First-principles data

## (010) YF3, reaction Y* + F* + Si(CH3)3(OCH3)(g) → Y(OCH3)* + SiF(CH3)3(g) at a top Y atom (originally bonded to 8 F), lateral cell area of 1.66 nm²
RPBE//r2SCAN+rVV10 results
remark: not checked against measurements
reaction energy of the ligand's uptake: 0.19 eV

## Co-doped polar orthorhombic HfO2 (Pca2₁) with Co on 6.25% of cation sites and charge-compensating vacancies on 3.12% of O sites, fully relaxed, one Hf30Co2O62 SQS, uniform shift-across (SA) switching path through Pbcm, O passing through the cation planes
PBEsol results
remark: the same calculation in r2SCAN+rVV10 missed its lab check; real films switch at far lower fields
intrinsic switching field from the maximum slope of the energy path, forward: 16.8 MV/cm
intrinsic coercive field from the maximum slope of the switching path, backward: 16.9 MV/cm

## Ca-doped tetragonal (P42/nmc) Hf0.5Zr0.5O2 with Ca on 6.25% of cation sites and compensating vacancies on 3.12% of O sites, lattice-matched to the polar phase's (111) plane under 0% biaxial strain, own minimum-energy orientation, cation disorder from a single Hf15Zr15Ca2O62 SQS
r2SCAN+rVV10 results
remark: the tetragonal cell is distorted, and is tetragonal only on average
mean net Bader charge of Ca: 1.60 e
mean net Bader charge of Hf: 2.73 e
mean net Bader charge of Zr: 2.69 e
mean net Bader charge of O: -1.36 e

## a 2-atom Mo cluster on TiN(111), with a full layer of O in the places of the next N, and H on one O in three, lowest form found, unreacted with the surface
PBEsol results
remark: the same calculation in r2SCAN+rVV10 missed its lab check; an idealized termination
E_form per atom (vs. bulk metal): 3.88 eV
mean adsorption energy per atom relative to free atoms (positive = exothermic): 3.24 eV

## decomposition of surface-bound CHCHCCHCH to surface-bound CHCHC and C2H2 on silicon-terminated NiSi2(111)
harmonic transition-state theory on r2SCAN+rVV10//rev-vdW-DF2 results
remark: the same calculation in rev-vdW-DF2 missed its lab check on barriers
log10 of the forward rate constant in s⁻¹ at 200 °C: -7.5
log10 of the forward rate constant in s⁻¹ at 300 °C: -3.9
log10 of the forward rate constant in s⁻¹ at 400 °C: -1.3
base-10 logarithm of the per-site reverse rate constant in s⁻¹ at 300 °C and unit coverages: 5.2

## InCl3 adsorbed on bare amorphous InGaZnO4, coverage 0.86 per nm², intact
HSE06-D3//r2SCAN+rVV10 results
remark: not checked against measurements; one small patch, and a learned potential made the glass; counts from the monomer, though the vapour can be largely dimers
E_slab+ads − E_slab − E_ads,free: -3.50 eV

## hydroxylated α-Al2O3(0001) (15.3 bridging OH/nm²), band of the O-H stretch of hydrogen-bonded OH bonded to two Al (the lower in wavenumber of 2 such; one mode per cell) at the reacting site after the step O-H* + Hf(MeCp)2Me(OMe) → O-Hf(MeCp)2(OMe)* + CH4, lateral cell size 1.4 nm²
r2SCAN+rVV10 results
remark: not checked against measurements; the product may have lower forms
infrared intensity per cell for polarization perpendicular to the surface: 200 km/mol

## wurtzite ZnO in P63mc, P on Zn's site, with the pure elements as reservoirs
HSE06 results
remark: not checked against measurements
formation energy with the Fermi level at midgap: -2.59 eV
favored charge state for the Fermi level at the gap center: 3 e
defect formation energy of the +3 charge state for EF at the valence band edge: -6.40 eV

## Co in P63/mmc, cleavage through a sheet of Mo on Co sites in the (0001) plane, 4.78 Mo per nm² or 1 per 4 primitive cells of the plane, neutral cell, cut between atomic planes 1.98 Å apart
RPBE on rescaled PBEsol geometries results
remark: the same calculation in PBEsol missed its lab check
segregation energy per Mo atom from the bulk to the relaxed fracture surface (negative for an embrittler): 0.16 eV
relative change in relaxed work of separation with respect to the pure crystal: 3.1 %

## polar orthorhombic (Pca21) Hf0.5Zr0.5O2 with La on 6.25% of the cation sites and Ta on 6.25% of the cation sites, (001) film at 0% biaxial strain, one quasi-random Hf14Zr14La2Ta2O64 cell
r2SCAN+rVV10 results
effective coordination number of Ta: 6.5
average bond distance of Ta to its bonded neighbors: 2.045 Å
effective coordination number of O: 3.3
average bond distance of O to its bonded neighbors: 2.137 Å

## reaction Ir(EtCp)(cod)(g) + Al(CH3CH(CH2)CH3)3(g) → IrAl(s) + cyclo[C(CCH2)CHCHCHCH](g) + 1/2 CH2CHCCH(g) + 6 CH3CCH(g) + 8 H2(g), cod: 1,5-cyclooctadiene
ωB97M-V with measured sublimation enthalpies and rev-vdW-DF2's formation energy of the solid results
remark: this method missed its lab check
enthalpy change of the reaction at 298 K: 16.48 eV

## amorphous InGaZnO_x (In/Ga/Zn molar ratio 2/1/2), O atom (bonded to 3 In and 1 Zn; 2.59 Å from the defect) at interstitial H (charge +1; as a hydroxyl; nearest metals Zn at 2.4 Å, In at 2.5 Å, Ga at 2.5 Å, Ga at 2.5 Å and Zn at 2.6 Å)
r²SCAN results
remark: not checked against measurements; a learned potential made the glass; without the cell's charged background, about 0.2 eV higher per unit of positive charge; with the core hole its sign may differ
initial-state oxygen 1s core-electron binding energy minus its mean value in the film without defects: 0.01 eV
O 1s binding energy shift without final-state effects, relative to the same atom in the absence of the defect: 0.01 eV

## H2O2/RuAl(110), clean surface, coverage 1.00 per nm², reacted: split into 2 × OH (on Al and Ru), 1 O-O bond opened
vdW-DF2 results
remark: the same calculation in r2SCAN+rVV10 missed its lab check; other products may be lower
reactive adsorption energy relative to the gas-phase molecule (negative = exothermic): -4.95 eV

## Si_Hf near the a-HfO2/a-InGaZnO4 interface, 2.5 Å from interface 2 in a-HfO2, coordinated by 6 O
HSE06 results
remark: one site in one model; a metastable level; the glass itself may hold the carrier; includes a wider rearrangement of the stack; this method missed its lab check; includes rebonding
vertical charge transition level above the VBM of amorphous InGaZnO4 (charge +1 → 0): 3.11 eV
relaxation energy after the vertical transition from charge +1 to 0: 2.21 eV
ΔQ between the relaxed geometries of charge states +1 and 0: 7.7 amu^½ Å

## single In atom on freestanding pristine monolayer 1H-WSe2, adsorbed state, relaxed
r2SCAN+rVV10 results
remark: the spin state depends on the k-mesh
Hirshfeld atomic spin moment, In: 0.02 μB
spin moment of the whole cell (N↑ − N↓): 1 μB

## gas-phase dissociation (CF3)2CHOH⁻ (rearranged) → CF3CH(O)CF3⁻ + H, parent molecule: hexafluoroisopropanol
ωB97M-V//ωB97X-D3(BJ) results
remark: not checked against measurements
dissociation energy at 0 K: 1.46 eV

## aqueous reaction HF + [Si(OH)3(OB(OH)3)]⁻ → [B(OH)4]⁻ + SiF(OH)3, in pure water, 1 M undissociated molecules, continuum solvation only
ωB97M-V/SMD//B3LYP-D4 results
remark: ωB97M-V favors borates' fluorination far too much, to judge by measurements; the continuum hydrates HF too weakly; continuum solvation is poor at so high a charge
Gibbs free energy of reaction at 25 °C: -22.9 kJ mol⁻¹
reaction electronic energy: -8.0 kJ mol⁻¹

## perovskite cell of 4 SrTiO3 units with 1 of its titanium atoms replaced by hafnium, (001) epitaxial film at a biaxial misfit strain of -3%, P4 phase, pseudocubic axes chosen so that a ≤ b
PBEsol on r2SCAN+rVV10 geometries results
remark: not checked against measurements; for one orientation of the dopants
mean Born dynamical charge of strontium in the a direction: 2.47 e
mean Born effective charge Z*bb of Sr: 2.47 e
average Born effective charge of Sr along the c axis: 2.67 e
mean Born dynamical charge of hafnium in the a direction: 6.40 e
mean Born effective charge Z*bb of Hf: 6.40 e
average Born effective charge of Hf along the c axis: 6.13 e

## the gas-phase reaction Al(Me-amd)(CH3)2 → AlH(CH3)2 + CH3NC(CH3)NCH2, Me-amd: N,N'-dimethylacetamidinate
transition-state theory on ωB97M(2)//ωB97M-V with Lindemann falloff results
remark: the same calculation in ωB97M-V missed its lab check on main-group rates; the saddle lies below the separated products; a bond opens before this saddle, over an unknown barrier
log10 of the upper limit to the rate constant in s⁻¹ at 300 °C in 100 Pa of N2: -9.0

## the third transition state in the aqueous cleavage of the Si-O bond of Si(CH2SiH3)(OH)2-OSiH3 (a cluster model of a low-k film or a silane's monolayer) by HF with H3O⁺, 3 further explicit waters, etchant at 1 mol/L, its parts already together, associative path; at this point: H transfer
B3LYP-D4/C-PCM results
distance between the central Si and the leaving O: 1.827 Å
magnitude of the imaginary frequency ν‡: 345 cm^-1

## the reaction HI* → H* + I* on Al-terminated θ-CuAl2(001) precovered with 10.9 F per nm², 1.46 nm² cell
optB88-vdW//rev-vdW-DF2 results
remark: the same calculation in rev-vdW-DF2 missed its lab check on clean surfaces' barriers; the layer has a lower arrangement that the search missed; the surface itself rearranges; counts from the reactant's rearranged layer; the top may be too high, as its layer is in a higher form than the reactant's; the search may have missed a lower arrangement of the layer; may include a further rebuilding of the surface; any barrier to entering the layer is left out; only an estimate, as no saddle converged; the top lies below the separated reactants or products
ETS − E(gas-phase reactant): -0.06 eV

## Mo(110)/a-Al2O3/Mo(110) stack with 6.2 extra O atoms per nm², Mo atom (bonded to 1 O at 2.08 Å and 8 Mo at 2.56 to 3.20 Å; in the electrode's outer plane) in a stack
r²SCAN results
remark: one small model of the interface; the stack has a lower, rebuilt form
Mo Bader charge (ground state): 0.19 e

## first intermediate in the aqueous cleavage of the Si-H bond of Si(SiH3)3-H (a cluster model of silicon) by OH⁻ with N(CH3)4⁺, 3 further explicit waters, etchant at 1 mol/L, its parts already together, associative path; at this point: adduct
B3LYP-D4/C-PCM results
distance between the central Si and the leaving H: 1.491 Å
silicon–oxygen distance in the new bond: 1.841 Å
entering group–reaction centre–leaving group bond angle: 88 °

## a-InZnO (In:Zn = 1:1), O atom (bonded to 2 In and 1 Zn; 3.06 Å from the defect) at interstitial H (charge +1; as a hydroxyl; nearest metals In at 2.5 Å, In at 2.6 Å, In at 2.9 Å, In at 3.2 Å and Zn at 3.2 Å)
r²SCAN results
remark: not checked against measurements; a learned potential made the glass; includes a lasting rearrangement of the glass; without the cell's charged background, about 0.2 eV higher per unit of positive charge; with the core hole its sign may differ
initial-state oxygen 1s core-electron binding energy minus its mean value in the film without defects: 0.12 eV
O 1s binding energy shift without final-state effects, relative to the same atom in the absence of the defect: 0.16 eV

## Au5Sn in R32, r2SCAN structure
r²SCAN results
vF (Fermi-surface average): 11.0 ×10⁵ m/s

## amorphous SiO2 with 4.1 OH groups per square nanometer, reaction O-H* + O-GaEt2* → (O)2GaEt* + C2H6 (later ligand exchange; following O-H* + GaEt3 → O-GaEt2* + C2H6; the grafted Ga is bonded to one O and one OH of the surface), 1.45 nm² slab cell
rev-vdW-DF2//r2SCAN+rVV10 results
remark: r2SCAN+rVV10 missed its lab check on barriers; one patch of a glass that a learned potential made
energy barrier: 1.02 eV
backward barrier from the adsorbed products: 1.56 eV

## wurtzite AlN with Ca on 16.7% of the cation sites and Si on 16.7% of the cation sites, (0001) film at -3% biaxial strain, one quasi-random Al32Ca8Si8N48 cell
HSE06 on r2SCAN+rVV10 geometries results
remark: this method missed its lab check
calculated band gap (counting any defect levels): 3.86 eV

## W(CH3) adsorbed on W(110)
rev-vdW-DF2 results
minimum W-W bond length between adsorbate and surface: 2.51 Å
tungsten–carbon bond length in the adsorbate: 2.13 Å
largest C-H bond length inside the adsorbate: 1.11 Å

## Si(100)-(2×1), with one Cl on each dimer atom, etch step Cl(g) → Cl (on the site's own Si), with the surface's Ge-Si (the named bond) parted (the first reaction of Cl• near the Si-Ge back bond of (*Ge)(*Si)SiCl2; once the site has reacted with 1 Cl2; Ge in place of one of the site's Si neighbours), 1.18 nm² cell
rev-vdW-DF2//r2SCAN+rVV10 results
remark: not checked against measurements; includes the strain of a crowded layer; the path was followed in a higher electronic state; without the halogen atom's spin-orbit coupling
reaction energy with the separated reactants as the zero of energy: -2.49 eV

## clean (0001) surface of ruthenium, surface Ru atom (bonded to 9 Ru, and to N of the adsorbate; 0.1 Å above the adsorbate-free surface's top heavy atom; one of 4 alike) beside reacted Sn(NMe2)4 (split into C6H18N3Sn (on Ru) and C2H6N (on Ru)), surface coverage 0.99 nm⁻²
r2SCAN on r2SCAN+rVV10 geometries results
remark: other products may be lower
Ru Bader charge (ground state): 0.09 e
Bader atomic charge q(Ru) in the core-hole final state, hole charge counted: -0.19 e
difference between the highest and lowest initial-state Ru 3d5/2 shifts of like atoms: 0.06 eV

## gaseous MoCpCl(CO), name: carbonylchloro(cyclopentadienyl)molybdenum
B2GP-PLYP-D3(BJ)//ωB97X-D3(BJ) results
remark: not checked against measurements; a ground state's spin is unsure
adiabatic ionization energy: 6.85 eV

## gas-phase reaction Zr(NHiPr)(NMe2)3 → ZrH(NMe2)3 + HN=CMe2
r2SCAN-D4//PBE0-D3(BJ) results
remark: not checked against measurements; the saddle lies below the separated products
ΔH^‡(298 K), single step: 139.1 kJ mol⁻¹